{"compound": "Sc4GaAlN6", "space_group": "Amm2, no. 38", "method": "DFT-r2SCAN", "mean electron mass [m_e]": 0.34}
{"compound": "Y2BiSbSe6", "space_group": "Pm, no. 6", "method": "DFT-PBEsol", "mean electron mass [m_e]": 0.55}
{"compound": "BaGe2I6", "space_group": "R-3m, no. 166", "method": "DFT-r2SCAN", "mean electron mass [m_e]": 0.35}
{"compound": "ZrTi2Ni3Si3", "space_group": "P3m1, no. 156", "method": "DFT (LDA)", "mean electron mass [m_e]": 0.79}
{"compound": "NaNb3O8", "space_group": "C2/c", "method": "DFT-r2SCAN", "mean electron mass [m_e]": 1.48}
{"compound": "K4H3F", "space_group": "I4/mmm, no. 139", "method": "r²SCAN+D3(BJ)", "mean electron mass [m_e]": 0.79}
{"compound": "ordered InP0.4As0.6", "space_group": "C2, no. 5", "method": "r²SCAN+D3(BJ)-ATM", "mean electron mass [m_e]": 0.03}
{"compound": "K2CaZnSTe2", "space_group": "Cm, no. 8", "method": "DFT-PBEsol", "mean electron mass [m_e]": 0.25}
{"compound": "Ba2SrLa3N3O3", "space_group": "Cm, no. 8", "method": "DFT-r2SCAN", "remark": "doubtful", "mean electron mass [m_e]": 0.73}
{"compound": "BaSrSbI", "space_group": "R3m, no. 160", "method": "DFT-PBEsol", "mean electron mass [m_e]": 0.42}
{"compound": "CsAlTe2", "space_group": "C2/c", "method": "DFT (LDA)", "mean electron mass [m_e]": 0.74}
{"compound": "Ca2TiSnO6", "space_group": "Fm-3m, no. 225", "method": "DFT-PBEsol", "remark": "doubtful", "mean electron mass [m_e]": 2.07}
{"compound": "CsRbSb2STe3", "space_group": "P1, no. 1", "method": "AK13", "remark": "doubtful", "mean electron mass [m_e]": 0.99}
{"compound": "KRbAg2O4", "space_group": "Amm2, no. 38", "method": "TASK", "remark": "doubtful", "mean electron mass [m_e]": 2.36}
{"compound": "RbAlAsH", "space_group": "P3m1, no. 156", "method": "DFT-r2SCAN", "mean electron mass [m_e]": 0.20}
{"compound": "Pb5SnTe6", "space_group": "P-3m1, no. 164", "method": "DFT-PBEsol", "remark": "doubtful", "mean electron mass [m_e]": 0.12}
{"compound": "ordered Ca0.8Sr0.2O", "space_group": "I4/m, no. 87", "method": "TPSS", "remark": "doubtful", "mean electron mass [m_e]": 0.55}
{"compound": "wolframite-type MgMoO4", "space_group": "P2/c, no. 13", "method": "rVV10", "mean electron mass [m_e]": 1.71}
{"compound": "Ca2ZnO2Br2", "space_group": "C2/m", "method": "DFT-PBEsol", "mean electron mass [m_e]": 0.35}
{"compound": "YScIn2N4", "space_group": "C2/m, no. 12", "method": "DFT (LDA)", "mean electron mass [m_e]": 0.20}
{"compound": "CuAlTe2", "space_group": "Pm, no. 6", "method": "DFT (LDA)", "remark": "doubtful", "mean electron mass [m_e]": 0.31}
{"compound": "AuBiO2", "space_group": "C2/m", "method": "DFT-PBEsol", "mean electron mass [m_e]": 0.27}
{"compound": "Sc2InAlN4", "space_group": "R3m", "method": "DFT-PBEsol", "mean electron mass [m_e]": 0.43}
{"compound": "HgInBr", "space_group": "F-43m, no. 216", "method": "DFT-r2SCAN", "mean electron mass [m_e]": 0.43}
{"compound": "Ba2AuP", "space_group": "R3m", "method": "optB88-vdW", "mean electron mass [m_e]": 0.40}
{"compound": "LiTaPtZn", "space_group": "F-43m, no. 216", "method": "rSCAN", "mean electron mass [m_e]": 0.34}
{"compound": "CdZn4S2Te3", "space_group": "R3m, no. 160", "method": "DFT-PBEsol", "mean electron mass [m_e]": 0.10}
{"compound": "PN2F5", "space_group": "Immm", "method": "HSE06+D3(BJ)", "mean electron mass [m_e]": 1.26}
{"compound": "Sr4SnGeO8", "space_group": "C2/m, no. 12", "method": "DFT (LDA)", "mean electron mass [m_e]": 0.38}
{"compound": "SrNiSO6", "space_group": "P312", "method": "DFT (LDA)", "mean electron mass [m_e]": 2.85}
{"compound": "ZnAl4P4S", "space_group": "R3m, no. 160", "method": "optB86b-vdW", "mean electron mass [m_e]": 0.36}
{"compound": "ordered LiI0.5Br0.5", "space_group": "I-42d, no. 122", "method": "TASK", "remark": "doubtful", "mean electron mass [m_e]": 0.50}